Calculated properties

According to DFT (LDA), AgIn (C2/m, monoclinic) (biaxially strained by +3% in the (001) plane) has a near-Fermi-level density of states (DOS, window half-width ≈ 0.2 eV) of 0.331 states/eV per atom, a mean magnitude of the group velocity on the Fermi surface of 11.97 10⁵ m/s and an average in-plane stress (tensile positive) of 2.535 GPa.
According to DFT (PBEsol), InAlO3 (R3c) (+0.75% uniaxial strain along [1-100]) has a cell volume per atom of 10.2 Å³ per atom.
According to PET-OMat-S (machine-learned potential), PtSi$_5$C$_5$Sn (P3m1, trigonal) (uniaxial strain ∥ [1$\bar{1}$00]: +2.4%, transverse dimensions constant) has a strain energy per atom of 6.802 meV/atom and a longitudinal stress in uniaxial tension (+) or compression (−) of 7.069 GPa.
According to DFT (PBEsol), tantalum dioxide (TaO$_2$) (Fm$\bar{3}$m, cubic) (at a pressure of 6 GPa) has a near-Fermi-level density of states (DOS, window half-width ≈ 0.2 eV) of 1.329 states/eV per atom, a mean magnitude of the group velocity on the Fermi surface of 1.956 10⁵ m/s and an enthalpy difference with respect to the rutile structure of 196.3 meV/atom.